Within r2SCAN-D4//ωB97X-D3(BJ), the gas-phase dissociative ionization e⁻ + SiMe(vinyl) → Si(vinyl)⁺ + CH3 + 2 e⁻ (remark: not checked against measurements) is found to have a thermodynamic energy threshold E<sub>thr</sub> at 0 K of 9.80 eV.
Within DFT-HSE06, a substitutional germanium impurity at the nitrogen site (GeN) in β-trisilicon tetranitride (charge 0, spin 1/2, on the N site with 3 Si at a mean 1.73 Å, about C3h symmetry, nucleus: Ge with 3 Si at 2.14 Å, part of the defect and with the most spin) (remark: this charge is never the stable one; the isotropic part lacks core polarization) is found to have a ⁷³Ge hyperfine principal value A<sub>1</sub> (ordered by increasing magnitude) of 18.1 MHz, a principal HFCC A(⁷³Ge), intermediate in magnitude of 18.1 MHz and a germanium-73 hyperfine interaction along the principal axis of strongest coupling of -87.1 MHz.
Lu1 Ni1 Pb1 (P-62m, No. 189) (DFT-r2SCAN optimised crystal structure) was studied in LAK + Boltzmann transport with a constant mean free path (remark: the same calculation in r2SCAN missed its lab check; so anisotropic that a polycrystal's value can lie far from the mean), where its single-band carrier concentration at 295 K from the absolute value of the mean R<sub>H</sub> equals 0.429 ×10²² cm⁻³ and its μ<sub>H</sub>(295 K) per nm of mean free path equals 6.21 cm2/V·s.
An O atom (bonded to 4 In; 3.06 Å from the defect) at interstitial H (charge -1; as a hydroxyl; nearest metals Ga at 2.4 Å, In at 2.8 Å, In at 3.0 Å, In at 3.1 Å and In at 3.1 Å) in a-InGaZnO (In:Ga:Zn = 10:1:1) was studied in LAK on r2SCAN geometries (remark: such values missed their lab check; a learned potential made the glass; metals trap two of the electrons, and in HSE06 such forms are almost never as stable as charge +1; includes a lasting rearrangement of the glass), where its C_Q(¹⁷O) equals 3.27 MHz.
Within rev-vdW-DF2 with HSE06 band edges, a substitutional fluorine impurity at the arsenic site (FAs) in zinc-blende gallium monoarsenide (Δμ<sub>i</sub> = 0 for all elements, relative to the elemental phases) (remark: not checked against measurements) is found to have an E<sub>form</sub> (E<sub>F</sub> at midgap) of -1.12 eV and an energetically most favorable charge state, Fermi level halfway between VBM and CBM of 0.00 e.
Within HSE06-D3//r2SCAN+rVV10, acetylacetone (enol) adsorbed on bare monoclinic HfO2(001) (coverage 0.95 per nm², intact) (remark: the surface is metastable, as it has a lower form; at best metastable, as a reacted form is lower in r2SCAN+rVV10; a bond of the surface opens) is found to have an E<sub>slab</sub>+ads − E<sub>slab</sub> − E<sub>ads</sub>,free of -2.95 eV.
Within transition-state theory on rev-vdW-DF2 with r2SCAN+rVV10's prefactor, a single Fe adatom on graphene (remark: the same calculation in r2SCAN+rVV10 missed its lab check on barriers; assumes that the spin changes freely along the path; functionals disagree on its spin) is found to have a hopping rate per path in the easiest direction at 25 °C of 240000 s⁻¹, a hopping rate per path in the easiest direction at 100 °C of 5.9e+06 s⁻¹, a hopping rate per path in the easiest direction at 250 °C of 2.3e+08 s⁻¹ and a hopping rate per path in the easiest direction at 400 °C of 1.8e+09 s⁻¹.
The reaction Cl* + H* → HCl(g) (recombinative desorption) with one atom from each of two neighbouring top atoms that aren't dimerised (GeH-Cl and GeH-H) on otherwise H-saturated Ge(001)-2×1 with in-plane strain ε∥ = +1.5% (lateral cell area of 2.64 nm²) was studied in transition-state theory on r2SCAN+rVV10 (remark: this method missed its lab check on barriers; a lower path may exist), where its decadic logarithm of the kinetic constant for passing over the barrier, k in s⁻¹, at 300 °C equals -3.2, its decadic logarithm of the kinetic constant for passing over the barrier, k in s⁻¹, at 400 °C equals -0.8 and its decadic logarithm of the kinetic constant for passing over the barrier, k in s⁻¹, at 500 °C equals 1.0.